1. B1 lead monosulfide, Mg interstitial: HSE06 nearest-neighbour distance dNN of Mg (neighbour: S), charge +2 2.46 angstrom